Q: What does r2SCAN give for ScZrAu in Pnma?
A: The distance between the nearest zirconium and gold atoms is 2.75 angstrom and the distance between the nearest scandium and gold atoms is 2.85 angstrom.

Q: What does r2SCAN give for La3CrS6 in Pnnm?
A: The distance between the nearest chromium and sulfur atoms is 2.36 angstrom and the distance between the nearest lanthanum and sulfur atoms is 2.86 angstrom.

Q: What does r2SCAN give for La2RuPdN in P4/mmm?
A: The distance between the nearest ruthenium and nitrogen atoms is 1.90 angstrom, the distance between the nearest lanthanum and nitrogen atoms is 2.62 angstrom and the distance between the nearest lanthanum and palladium atoms is 3.24 angstrom.

Task: estimate the r2SCAN result for Sr2Ni4ZnSb3 in P-4m2.
Answer: distance between the nearest nickel and antimony atoms 2.51 angstrom, distance between the nearest nickel and zinc atoms 2.51 angstrom and distance between the nearest strontium and nickel atoms 3.33 angstrom

Q: What does r2SCAN give for SmRh2Si2 in I4/mmm?
A: The distance between the nearest rhodium and silicon atoms is 2.39 angstrom and the distance between the nearest samarium and silicon atoms is 3.13 angstrom.

Task: estimate the r2SCAN result for CaGa in I4/mmm.
Answer: NN Ga–Ga separation 2.72 angstrom and distance between the nearest calcium and gallium atoms 3.15 angstrom

Task: estimate the r2SCAN result for La2AgAu4Ga3 in P-4m2.
Answer: distance between the nearest gold and gallium atoms 2.49 angstrom, distance between the nearest silver and gold atoms 2.68 angstrom and distance between the nearest lanthanum and gold atoms 3.39 angstrom

Task: estimate the r2SCAN result for Cu8AgAl4 in Pmm2.
Answer: distance between the nearest copper and aluminum atoms 2.43 angstrom, NN Cu–Cu separation 2.48 angstrom and distance between the nearest copper and silver atoms 2.51 angstrom

Task: estimate the r2SCAN result for ordered Na2.5Li1.5TiS4 in C2/c.
Answer: distance between the nearest titanium and sulfur atoms 2.24 angstrom, distance between the nearest lithium and sulfur atoms 2.40 angstrom and distance between the nearest sodium and sulfur atoms 2.77 angstrom

Task: estimate the r2SCAN result for YSc2AlN in P4/mmm.
Answer: distance between the nearest scandium and nitrogen atoms 2.22 angstrom, distance between the nearest yttrium and nitrogen atoms 2.36 angstrom and distance between the nearest yttrium and aluminum atoms 3.14 angstrom

Q: What does r²SCAN+U give for Rb3Cu2CoF9 in C2?
A: The distance between the nearest copper and fluorine atoms is 1.89 angstrom, the distance between the nearest cobalt and fluorine atoms is 2.00 angstrom and the distance between the nearest rubidium and fluorine atoms is 2.82 angstrom.

Q: What does r2SCAN give for Sr3Au9Ga2 in Immm?
A: The distance between the nearest gold and gallium atoms is 2.62 angstrom, the NN Au–Au separation is 2.76 angstrom and the distance between the nearest strontium and gold atoms is 3.24 angstrom.

Q: What does r2SCAN give for Ni5CuGe3 in P63/mcm?
A: The distance between the nearest nickel and germanium atoms is 2.31 angstrom, the distance between the nearest nickel and copper atoms is 2.50 angstrom and the NN Ni–Ni separation is 2.52 angstrom.

Task: estimate the r2SCAN result for AgHgRhCl6 in P-31c.
Answer: distance between the nearest rhodium and chlorine atoms 2.35 angstrom, distance between the nearest mercury and chlorine atoms 2.68 angstrom and distance between the nearest silver and chlorine atoms 2.76 angstrom

Q: What does r2SCAN give for SrIr2Al9 in P6/mmm?
A: The distance between the nearest iridium and aluminum atoms is 2.35 angstrom and the distance between the nearest strontium and aluminum atoms is 3.59 angstrom.

Q: What does r²SCAN+rVV10 give for LaGdH2Cl4 in P-6m2?
A: The distance between the nearest gadolinium and hydrogen atoms is 2.26 angstrom, the distance between the nearest lanthanum and hydrogen atoms is 2.26 angstrom, the distance between the nearest gadolinium and chlorine atoms is 2.84 angstrom and the distance between the nearest lanthanum and chlorine atoms is 2.90 angstrom.